transition-state theory on rev-vdW-DF2//r2SCAN+rVV10 run on bare molybdenum(110), (cyclopentadienyl)indium adsorbed on a full inhibitor layer of (dimethylamino)trimethylsilane (bound by SiMe3(NMe2) → SiC5H14N* + ½ H2; 2.0 per nm²), less one molecule per cell,, A = 1.54 nm², P = 10 Pa (remark: not checked against measurements; with estimated vibrations) finished: log10 of the equilibrium site occupancy (fraction of sites) by the intact molecule at 250 °C, neglecting reactions = 0.0
r2SCAN+rVV10 run on clean TiN (100) facet, reaction [C4H9S]* + TiI4 → I* + [C4H9S]TiI3* at a full inhibitor layer of butanethiol (bound by BuSH → C4H9S* + ½ H2; 5.6 per nm²), less one molecule per cell,, simulation cell cross-section 1.78 nm² (remark: not checked against measurements; the reference layer relaxed to a lower form; the top is only an upper limit; the top may be a constrained point on the way into the layer; the top of the way in, as none of the reaction's own was located) finished: transition-state energy referenced to the reactants at infinite separation = 1.57 eV
optB88-vdW//r2SCAN+rVV10 run on pristine amorphous HfO₂, reaction Mo(PhEt)2 → Mo(PhEt)* + PhEt (Mo(PhEt)2 = bis(ethylbenzene)molybdenum), simulation cell cross-section 1.19 nm² (remark: r2SCAN+rVV10 missed its lab check on barriers; a higher saddle may lie on the way; a lower path may exist; an unconfirmed saddle; one patch of a glass that a learned potential made) finished: transition-state energy referenced to the reactants at infinite separation = 0.06 eV
r2SCAN+rVV10 run on Si(110), with one H on each top Si atom, reaction MoCl5 → MoCl5* (in which the surface's Si-Si bond parts), 1.25 nm² cell (remark: not checked against measurements) finished: energy change of reaction from isolated reactants to adsorbed products = -0.02 eV
transition-state theory on rev-vdW-DF2//r2SCAN+rVV10 run on bare ruthenium(0001), bis(ethylcyclopentadienyl)ruthenium adsorbed on a full inhibitor layer of (3-aminopropyl)triethoxysilane (bound by APTES → SiC9H22NO3* + ½ H2; 1.3 per nm²), simulation cell cross-section 1.57 nm² (remark: not checked against measurements; with estimated vibrations) finished: Arrhenius activation energy of molecular desorption at 250 °C = 0.71 eV, 150 °C rate constant for desorption as the intact molecule, as log10(k/s⁻¹) = 9.7, 250 °C rate constant for desorption as the intact molecule, as log10(k/s⁻¹) = 11.4, 350 °C rate constant for desorption as the intact molecule, as log10(k/s⁻¹) = 12.5
transition-state theory on r2SCAN+rVV10 run on amorphous SiO₂ with 4.1 OH per nm², carrying the product of O-H* + WCl₅ → O-WCl₄* + HCl, H2 adsorbed, simulation cell cross-section 1.45 nm² (remark: not checked against measurements; one patch of a glass that a learned potential made; the precursor's own reaction is doubtful; the slab has a lower form) finished: log10 of the pre-exponential for desorption of the adsorbed molecule without reaction, in s⁻¹, at 250 °C = 12.5, 150 °C rate constant for desorption as the intact molecule, as log10(k/s⁻¹) = 12.7, 250 °C rate constant for desorption as the intact molecule, as log10(k/s⁻¹) = 12.7, 350 °C rate constant for desorption as the intact molecule, as log10(k/s⁻¹) = 12.6, 450 °C rate constant for desorption as the intact molecule, as log10(k/s⁻¹) = 12.6
HSE06-D3(BJ)//r2SCAN+rVV10 run on a-Al₂O₃ with a surface OH coverage of 7.2 per nm², reaction O-H* + MoO2(acac)2 → O-MoO2(acac)* + Hacac (MoO2(acac)2 = bis(acetylacetonato)dioxomolybdenum) at a full inhibitor layer of (dimethylamino)trimethylsilane (bound by SiMe3(NMe2) + H* → SiC3H9* + C2H7N; 2.7 per nm²), simulation cell cross-section 1.11 nm² (remark: not checked against measurements; one patch of a glass that a learned potential made; the slab has a lower form) finished: energy change of reaction from isolated reactants to adsorbed products = -0.62 eV, reaction energy including product desorption, relative to the separated reactants = -0.30 eV
optB88-vdW//r2SCAN+rVV10 run on bare Cu(111), reaction [C3H2N2]H* + Ru(EtCp)2 → [C3H2N2]Ru(EtCp)* + EtCpH (Ru(EtCp)2 = bis(ethylcyclopentadienyl)ruthenium) at a full inhibitor layer of imidazole (bound by imidazole → C3H3N2* + ½ H2; 6.1 per nm²), 1.48 nm² cell (remark: not checked against measurements; from a constrained structure, not a true saddle) finished: transition-state energy referenced to the reactants at infinite separation = 4.29 eV, activation barrier relative to the adsorbed state = 5.13 eV
transition-state theory on optB88-vdW//r2SCAN+rVV10 run on (0001) face of beta-Si₃N₄ with a mixed termination of 6.0 Cl and 6.0 NH per square nanometre, HfCl4 adsorbed, A = 1.50 nm², P = 10 Pa (remark: not checked against measurements) finished: log10 of the equilibrium site occupancy (fraction of sites) by the intact molecule at 250 °C, neglecting reactions = -8.9
rev-vdW-DF2//r2SCAN+rVV10 run on bare W(110), reaction Hf(NO3)4 → HfN4O12* (with its ring open) at a full inhibitor layer of aniline (bound by aniline → C6H6N* + ½ H2; 2.7 per nm²), 1.48 nm² cell (remark: not checked against measurements; the inhibitors move aside, over an unknown barrier) finished: energy change of reaction from isolated reactants to adsorbed products = -4.54 eV
rev-vdW-DF2//r2SCAN+rVV10 run on clean C54-TiSi₂(001) surface, reaction C2H5O* → C2H5* + O* at a full inhibitor layer of ethanol (bound by EtOH → C2H5O* + H*; 5.1 per nm²), simulation cell cross-section 1.57 nm² (remark: r2SCAN+rVV10 missed its lab check on layers' densities and losses; other bonds change too; the products may lie far above their lowest places; the slab has a lower form) finished: heat of reaction at the DFT energy level (ΔE), to adsorbed products = 0.22 eV
transition-state theory on r2SCAN+rVV10 run on wurtzite CoO(0001) with 5.7 bridging OH per nm² (a model of cobalt's native oxide), reaction Ru(EtCp)2 → C14H17Ru* + H* (by C-H scission, and then H2O leaves to the gas; Ru(EtCp)2 = bis(ethylcyclopentadienyl)ruthenium) at a full inhibitor layer of 3-hexyne (bound by hexyne + H* → C6H11*; 2.8 per nm²), less one molecule per cell,, 1.40 nm² cell, gas at 10 Pa (remark: not checked against measurements; with estimated vibrations) finished: lg(k_des/s⁻¹) for gaseous product desorption, T = 250 °C = 7.9, log10 of the reactive sticking coefficient at 250 °C = -12.6
RPBE//r2SCAN+rVV10 run on clean NiAl (110) facet, reaction HfCp(NMe2)3 → Hf(NMe2)3* + C5H5* (HfCp(NMe2)3 = (cyclopentadienyl)tris(dimethylamido)hafnium), simulation cell cross-section 0.92 nm² (remark: r2SCAN+rVV10 missed its lab check on barriers; a lower path may exist; crowded by its periodic images) finished: activation barrier relative to the adsorbed state = 1.59 eV, transition-state energy referenced to the reactants at infinite separation = 2.97 eV
transition-state theory on r2SCAN+rVV10 run on a-MoO₃ surface (4.1 OH nm⁻²) representing the native oxide of molybdenum, reaction Ru(tmm)(CO)3 → Ru(tmm)(CO)2* + CO (Ru(tmm)(CO)3 = tricarbonyl(trimethylenemethane)ruthenium) at a full inhibitor layer of (dimethylamino)trimethylsilane (bound by SiMe3(NMe2) + H* → SiC3H9* + C2H7N; 2.7 per nm²), A = 1.46 nm², P = 10 Pa (remark: not checked against measurements; one patch of a glass that a learned potential made; with estimated vibrations) finished: log10(A / s⁻¹) for the reaction from the adsorbed state at 250 °C = 14.0, log10(k/s⁻¹) from the adsorbed state at 250 °C = -5.4, log10(k_rev/s⁻¹) at 250 °C = 9.9, log10 of the reactive sticking coefficient at 250 °C = -19.1
r2SCAN+rVV10 run on bare cobalt(0001), reaction C6H9* + H2 → hexyne + H* at a full inhibitor layer of 3-hexyne (bound by hexyne → C6H9* + ½ H2; 3.4 per nm²), simulation cell cross-section 1.47 nm² (remark: this method missed its lab check on layers' densities and losses; a higher saddle may lie on the way; a lower path may exist) finished: transition-state energy referenced to the reactants at infinite separation = -0.26 eV, highest barrier measured from an on-path minimum = 0.27 eV